C6 Pb1 Si5 (No. 157) | PET-OMAD-S+D3(BJ) (machine-learned potential) | atomic volume: 11.2 Å³/atom
Ba2 Cu2 La1 O8 V1 (No. 123) | DFT (PBEsol) | atomic volume: 12.6 Å³/atom
In5Al2P4As3 (R3m) | GFN1-xTB (tight binding) (remark: without LO-TO splitting) | maximum zone-center phonon frequency (no LO-TO splitting): 363 1/cm
C6 Si5 Sn1 (No. 146), +0.8% isotropic strain within the (0001) plane | GFN1-xTB (tight binding) | hole effective mass mh* harmonically averaged over directions: 0.932 m₀ | E_strain: 2.098 meV per atom | average in-plane stress (σxx + σyy)/2 (tensile > 0): 3.576 GPa